TiRhPtSn (I-4m2, tetragonal) by r²SCAN → unscreened intraband plasma energy 2.88 eV, lowest principal unscreened plasma frequency 2.71 eV, energy of the lowest-lying plasmon 13.47 eV, αs (opaque sample) 47 %, luminous transmittance T_lum for a 10 nm thin film 18 %, spectral width of the indefinite-permittivity range 0.00 eV
Sr3OS2 (P-3m1) by r²SCAN → electron effective mass m* 0.46 m_e
TlAs4O6I (P6/mmm) by r2SCAN+rVV10 → volume 18 Å^3/atom
C30H24Cl2N8O2 (P-1, triclinic) by r2SCAN+rVV10 shifted to the HSE06 gap → refractive index at 589 nm at 38° to the c axis 1.59, index of refraction at 35° to the b-axis for a wavelength of 589 nm 1.93, n (λ = 589 nm, E at 36° to a) 2.07
OsC3O3I2 (C2/m, monoclinic) by r2SCAN+rVV10 → 11 component of the elastic stiffness tensor in Voigt notation 17.6 GPa, 12 component of the elastic stiffness tensor in Voigt notation 5.9 GPa, 13 component of the elastic stiffness tensor in Voigt notation 8.0 GPa, 22 component of the elastic stiffness tensor in Voigt notation 21.1 GPa, 23 component of the elastic stiffness tensor in Voigt notation 4.6 GPa, 33 component of the elastic stiffness tensor in Voigt notation 19.6 GPa
Sc6AlBi2 (P-62m, hexagonal) by r²SCAN → net magnetic moment μ 0.6 μB/atom
AuSe2 (P21/m, monoclinic) by r²SCAN → ħω_p 0.75 eV, root-mean-square Fermi velocity 3.51 ×10⁵ m/s, electrical resistivity times electron MFP 318 ×10⁻¹⁶ Ω m², minimum plasma energy ħω_p 0.69 eV, highest plasma frequency ωp in any direction 0.84 eV, product of resistivity and electron mean free path along the most favourable axis 278 ×10⁻¹⁶ Ω m²
Ti2RhPt5 (Pbam) by r²SCAN → average partial charge on titanium by Bader partitioning 1.68 e, average partial charge on rhodium by Bader partitioning -0.28 e, average partial charge on platinum by Bader partitioning -0.62 e
LaScIr2Ga2 (P-3m1) by r²SCAN → partial DOS of La 5d states at EF per eV and La atom 0.60, partial DOS of La 4f states at EF per eV and La atom 0.11, partial DOS of Sc 3d states at EF per eV and Sc atom 0.76, partial DOS of Ir 5d states at EF per eV and Ir atom 0.49, partial DOS of Ga 4s states at EF per eV and Ga atom 0.043, partial DOS of Ga 4p states at EF per eV and Ga atom 0.78
C18H15NO2 (P-1, triclinic) by r2SCAN+rVV10 → enthalpy of formation -0.1 eV per atom
Tl2BiU3O12 (R-3m, rhombohedral) by r²SCAN → site-projected magnetic moment of Bi 0.10 μB, site-projected magnetic moment of U 0.04 μB
CaFeF6 (P-1, triclinic) by r2SCAN+U → zz component of the Ca electric-field-gradient tensor in its principal axis system 3.35 ×10²¹ V/m², electric field gradient asymmetry η at the calcium nucleus 0.57, modulus of the calcium nuclear quadrupole coupling e²Qq/h 3.31 MHz, highest ν_NQR(Ca) 0.685 MHz, zz component of the Fe electric-field-gradient tensor in its principal axis system 8.35 ×10²¹ V/m², electric field gradient asymmetry η at the iron nucleus 0.58
CH3NH3C4H5O6 (P1, triclinic) by r2SCAN+rVV10 → N 2p orbital occupancy per atom 3.7, occupied N 2p band center relative to the valence band maximum -6.94 eV
Y2AuZn3 (Fmmm, orthorhombic) by r²SCAN → CIELAB lightness L* 82, CIELAB red-green coordinate a* -3, b* 23, chroma C* 23
C4H8Br2CuN2O4 (C2/c) by r2SCAN+rVV10 → zz component of the N electric-field-gradient tensor in its principal axis system 4.12 ×10²¹ V/m², electric field gradient asymmetry η at the nitrogen nucleus 0.22, modulus of the nitrogen nuclear quadrupole coupling e²Qq/h 2.03 MHz, highest ν_NQR(N) 1.64 MHz, zz component of the Cu electric-field-gradient tensor in its principal axis system -11.7 ×10²¹ V/m², electric field gradient asymmetry η at the copper nucleus 0.27
C8H6CrO3 (P21/c, monoclinic) by r2SCAN+rVV10 → conduction-band effective mass along the [101] axis 7.2 m_e, effective electron mass in the b direction 9.7 m_e
ZrPdAg (P63/mmc, hexagonal) by r²SCAN → density of states at the Fermi energy 0.63 per eV per atom
Pd7Sn3 (C2/m) by r²SCAN → average partial charge on palladium by Bader partitioning -0.34 e, average partial charge on tin by Bader partitioning 0.79 e
Cs3Pb2SnCl9 (P-3m1, trigonal) by r2SCAN+rVV10 → electron density-of-states effective mass 0.92 m_e, conduction-band effective DOS at 300 K 2.2e+19 cm⁻³, energy difference between the first and second conduction bands 0.00 eV, hole eff. mass 0.18 m_e, valence band DOS mass 0.17 m_e, valence-band effective DOS at 300 K 1.8e+18 cm⁻³
La3Ni2Cu2Ge2Si2 (Immm) by r²SCAN → real relative permittivity (n² − k²) at 633 nm 2.0, optical dielectric constant (imaginary part, 633 nm) 13
beta1-NiZn (P4/mmm) by r²SCAN → absorptive part of the interband relative permittivity at 0.5 eV 29, absorptive part of the interband relative permittivity at 0.75 eV 19, absorptive part of the interband relative permittivity at 1 eV 18, absorptive part of the interband relative permittivity at 1.25 eV 20, absorptive part of the interband relative permittivity at 1.5 eV 19, absorptive part of the interband relative permittivity at 2 eV 13
CsFeMo2O8 (P-3m1) by r2SCAN+U → O 2p orbital occupancy per atom 4.8, occupied O 2p band center relative to the valence band maximum -1.85 eV
Cs2OsF6 (I4/mmm) by r²SCAN → NN Os–F separation 1.91 Å, NN Cs–F separation 3.19 Å
BaMg2Pd2Ga2 (R-3m) by r²SCAN → maximum ρλ over the transport axes 28.5 ×10⁻¹⁶ Ω m², transport spin polarization Pt -1 %